DFT results

LDA on r2SCAN+rVV10 geometries predicts that a free-standing (101) slab of polar orthorhombic (Pca21) HfO2 with 8 cation layers (polarization along c, NH3 adsorbed on both sides, 1 per side per 36 Å² surface cell) (remark: not checked against measurements; it may have no barrier to the lower form; sensitive to the arrangement of H; only metastable) has a vacuum level on the side the polarization points toward minus that on the opposite side of -1.99 eV.